First-principles data

compound; symmetry; case; theory; remark; result; measured
Pd12CuSn3; No. 123; neutral Cu antisite on the Sn site (CuSn) (site 2 of 2), 32-atom supercell; r²SCAN+SOC; -; mean density of states in a window of roughly ±0.4 eV centred on EF 0.685 states/eV per atom; -
BaZnGa; No. 187; -; PBEsol; -; mean density of states in a window of roughly ±0.4 eV centred on EF 0.851 states/eV per atom; -
Cs3Cl2Br (11-20); No. 164; 12.4 Å thick layer; HISS; -; ionization potential (IP) 6.46 eV; -
HfTe (11-20); No. 187; 7.4 Å thick layer; HSE06; -; CBM depth below vacuum 3.53 eV; -
Ti2Ta4Nb (010); No. 2; 18.3 Å thick layer; HSE12s; doubtful: it includes the strain energy of another functional's geometry; surface energy σ 2.65 J/m²; -
LiCu2TaSe2S2; No. 3; -; SevenNet-0 (machine-learned potential); -; mean atomic volume 24.5 Å3/atom; -
BeCu2SnTe4; No. 82; Zn replacing Cu (ZnCu) (site 1 of 2), substitution level 1/8; HSE06; doubtful; calculated largest energy gap near the Fermi level 0.708 eV; -
NbW4 (110); No. 12; 12.7 Å thick layer; SCAN+rVV10; -; work function 4.57 eV; -
Ba2MgAgAl4; No. 12; -; r2SCAN; -; "S-wave velocity of the polycrystalline material 2.537 km/s; Debye characteristic temperature from elastic data 274.4 K"; -
SrMg4La; F-43m; neutral O interstitial, 24-atom cell, from the pure elements; WC; doubtful: it includes the strain energy of another functional's geometry; formation enthalpy -4.77 eV; -
Sc2ZrN3 (001); No. 71; 14.3 Å thick layer; HSE12s; doubtful: it includes the strain energy of another functional's geometry; surface energy σ 2.86 J/m²; -
Yb4Bi3; I-43d; neutral Xe interstitial, 28-atom cell; PBEsol; doubtful; mean density of states in a window of roughly ±0.4 eV centred on EF 7.261 states/eV per atom; -
Ru2ZnO6; P42/mnm; (101) surface, 8.1 Å film; HSE12s; doubtful: it includes the strain energy of another functional's geometry; surface energy σ 0.45 J/m²; -
Zr4NbC4 (001); No. 87; 7.0 Å thick layer; HSE12s; -; calculated band gap 0.00 eV; -
ordered Sc0.625In0.375N; No. 99; Pb replacing In (PbIn) (site 2 of 3), Pb doping level: 16.7%; TASK; doubtful; "net μ_spin per cell 0.250 μ_B; maximum local spin moment 0.094 μ_B"; -
HfTi4MoN6 (100); No. 12; 9.1 Å thick layer; SOGGA; doubtful: it includes the strain energy of another functional's geometry; surface energy σ 2.73 J/m²; -
Na2In2SiS6; Cc; neutral In-on-Na antisite (5-fold site), 44-atom cell; PBEsol; -; "calculated largest energy gap near the Fermi level 1.414 eV; calculated E_gap (HOMO-LUMO) 1.414 eV"; undoped Na2In2SiS6 (monoclinic, Cc): band gap 3.27 eV
Cd2Zn4STe2Se3; No. 8; -; r2SCAN; -; mean atomic volume 26.0 Å3/atom; -
Pt4NiAu; No. 123; -; PBEsol; -; E_form 0.00 eV/atom; -
Ru2PtGa4; No. 139; Ni replacing Pt (NiPt), substitution level 1/4; PBEsol; -; substitutional energy 0.14 eV; -
Pd2NiGe4 (11-20); No. 166; 3.9 Å thick layer; HSE06; -; calculated band gap 0.00 eV; -
SeS; No. 19; As replacing S (AsS) (site 2 of 2), substitution level 1/16; rVV10; -; substitutional energy 0.56 eV; -
ScInO (10-11); No. 166; 5.9 Å thick layer; PBEsol; -; work function 3.63 eV; -
Y2IrIn; No. 123; -; optB88-vdW; doubtful; mean density of states in a window of roughly ±0.2 eV centred on EF 0.496 states/eV per atom; -